1. a shorted capacitor of polar (Pca21) Hf0.5Zr0.5O2 (001) between Ta-ended TaN(111) electrodes, 8 cation planes thick, ordered alloy, rock-salt TaN strained to fit the film, abrupt single-domain model, polarization counted from cubic fluorite, with 1/2 F added for each outermost cation at its top interface, at the top electrode: PBEsol with a finer k-mesh on r²SCAN+rVV10 geometries (remark: the same calculation in r2SCAN+rVV10 missed its lab check; an electrode reconstructed; includes any change in the interface's bonding) ferroelectric modulation of the electron barrier height (polarisation away from minus towards the electrode) 0.42 eV
2. T-phase (P4mm) PbZr0.5Ti0.5O3 (001) layer between two grounded Cu (001) contacts, 16 cation planes thick, ending in (Zr,Ti)O2 below and PbO above, ordered alloy, fcc Cu strained to fit the film, single domain, at the bottom electrode: RPBE on r²SCAN+rVV10 geometries (remark: the same calculation in r2SCAN+rVV10 missed its lab check; an interface reacted; a band edge may be pinned at the Fermi level; includes any change in the interface's bonding) ferroelectric modulation of the electron barrier height (polarisation away from minus towards the electrode) 1.02 eV
3. a shorted capacitor of polar (Pca21) Hf0.5Zr0.5O2 (001) between W(110) electrodes, 8 cation planes thick, ordered alloy, bcc W strained to fit the film, abrupt single-domain model, polarization counted from cubic fluorite, with Ta in place of the metal of the electrode's first plane at its top interface, at the top electrode: RPBE on r²SCAN+rVV10 geometries (remark: the same calculation in r2SCAN+rVV10 missed its lab check; includes any change in the interface's bonding) ferroelectric modulation of the electron barrier height (polarisation away from minus towards the electrode) -0.07 eV
4. short-circuited Ru/wz-Al0.67Sc0.33N/Ru heterostructure with all layers (0001)-oriented, 8 cation planes thick, ordered alloy with zigzag chains of the rarer cation, hcp Ru strained to fit the film, abrupt single-domain model, with 1/3 N added for each outermost cation at its top interface, at the bottom electrode: PBEsol on r²SCAN+rVV10 geometries (remark: the same calculation in r2SCAN+rVV10 missed its lab check; includes any change in the interface's bonding) ferroelectric modulation of the electron barrier height (polarisation away from minus towards the electrode) -0.29 eV
5. a shorted capacitor of polar (Pca21) ZrO2 (001) between W(110) electrodes, 8 cation planes thick, bcc W strained to fit the film, abrupt single-domain model, polarization counted from cubic fluorite, with 1 O removed for each outermost cation at its top interface, at the bottom electrode: LDA on r²SCAN+rVV10 geometries (remark: the same calculation in r2SCAN+rVV10 missed its lab check; includes any change in the interface's bonding) ferroelectric modulation of the electron barrier height (polarisation away from minus towards the electrode) -0.47 eV
6. TiN/o-Hf0.5Zr0.5O2/TiN stack in short circuit ((001)-oriented Pca2_1 film, Ti-terminated (111) electrodes), 8 cation planes thick, ordered alloy, rock-salt TiN strained to fit the film, abrupt single-domain model, polarization counted from cubic fluorite, with Al in place of the metal of the electrode's first plane at its top interface, at the bottom electrode: spin-polarized r²SCAN+rVV10 on geometries relaxed without spin (remark: the same calculation in r2SCAN+rVV10 missed its lab check; electrons in the film probably pin an interface's barrier; includes any change in the interface's bonding) ferroelectric modulation of the electron barrier height (polarisation away from minus towards the electrode) 0.56 eV
7. ferroelectric Pca2_1 Hf0.5Zr0.5O2(111) film sandwiched between Ru(0001) electrodes under short-circuit conditions, 6 cation planes thick, ordered alloy, hcp Ru strained to fit the film, abrupt single-domain model, polarization counted from cubic fluorite, with Nb in place of the metal of the electrode's first plane at its top interface, at the bottom electrode: TASK on r²SCAN+rVV10 geometries (remark: the same calculation in r2SCAN+rVV10 missed its lab check; includes any change in the interface's bonding) ferroelectric modulation of the electron barrier height (polarisation away from minus towards the electrode) -0.26 eV
8. a shorted capacitor of polar (Pca21) HfO2 (001) between W(110) electrodes, 8 cation planes thick, bcc W strained to fit the film, abrupt single-domain model, polarization counted from cubic fluorite, with 1 O added for each outermost cation at its top interface, at the bottom electrode: TASK on r²SCAN+rVV10 geometries (remark: the same calculation in r2SCAN+rVV10 missed its lab check; includes any change in the interface's bonding) ferroelectric modulation of the electron barrier height (polarisation away from minus towards the electrode) -0.61 eV
9. TiN/o-ZrO2/TiN stack in short circuit ((001)-oriented Pca2_1 film, Ti-terminated (111) electrodes), 8 cation planes thick, rock-salt TiN strained to fit the film, abrupt single-domain model, polarization counted from cubic fluorite, with 1/2 O added for each outermost cation at its top interface, at the top electrode: TASK on r²SCAN+rVV10 geometries (remark: the same calculation in r2SCAN+rVV10 missed its lab check; a band edge is near the Fermi level in r2SCAN+rVV10, so carriers may spill into the film; electrons in the film probably pin an interface's barrier; includes any change in the interface's bonding) ferroelectric modulation of the electron barrier height (polarisation away from minus towards the electrode) 0.26 eV
10. Pca2_1 Hf0.5Zr0.5O2(001) ferroelectric capacitor with Si-terminated CoSi2(001) electrodes under short-circuit boundary conditions, 8 cation planes thick, ordered alloy, fluorite-type CoSi2 strained to fit the film, abrupt single-domain model, polarization counted from cubic fluorite, with 1 O removed for each outermost cation at its top interface, at the bottom electrode: r²SCAN+rVV10 (remark: this method missed its lab check; the electrode is strained by up to 5.1%; electrons in the film probably pin an interface's barrier; includes any change in the interface's bonding) ferroelectric modulation of the electron barrier height (polarisation away from minus towards the electrode) -0.31 eV
11. ferroelectric Pca2_1 HfO2(111) film sandwiched between Ru(0001) electrodes under short-circuit conditions, 6 cation planes thick, hcp Ru strained to fit the film, abrupt single-domain model, polarization counted from cubic fluorite, with 1/2 H added for each outermost cation at its top interface, at the bottom electrode: r²SCAN+rVV10 (remark: this method missed its lab check; includes any change in the interface's bonding) ferroelectric modulation of the electron barrier height (polarisation away from minus towards the electrode) -0.23 eV, effective interfacial screening length -0.030 angstrom
12. short-circuited WN(0001)/ZnO(0001)/WN(0001) capacitor with a wurtzite film and W-terminated electrodes, 8 cation planes thick, NiAs-type WN strained to fit the film, single domain: LDA on r²SCAN+rVV10 geometries (remark: the same calculation in r2SCAN+rVV10 missed its lab check; an interface reacted; carriers spilled into the film in r2SCAN+rVV10, so barriers and fields reflect a pinned band edge, not the interface; includes any change in the interface's bonding) ferroelectric modulation of the electron barrier height (polarisation away from minus towards the electrode) 1.35 eV
13. wurtzite GaN(0001) capacitor with short-circuited V(110) electrodes, 8 cation planes thick, bcc V strained to fit the film, single domain: LDA on r²SCAN+rVV10 geometries (remark: the same calculation in r2SCAN+rVV10 missed its lab check; an interface reacted; a band edge is near the Fermi level in r2SCAN+rVV10, so carriers may spill into the film; includes any change in the interface's bonding) ferroelectric modulation of the electron barrier height (polarisation away from minus towards the electrode) -1.04 eV
14. a shorted capacitor of polar (Pca21) HfO2 (111) between Ag(111) electrodes, 6 cation planes thick, fcc Ag strained to fit the film, abrupt single-domain model, polarization counted from cubic fluorite: PBEsol with a finer k-mesh on r²SCAN+rVV10 geometries (remark: the same calculation in r2SCAN+rVV10 missed its lab check; the electrode is strained by up to 7.0%; an electrode reconstructed; includes any change in the interface's bonding) ferroelectric modulation of the electron barrier height (polarisation away from minus towards the electrode) 0.58 eV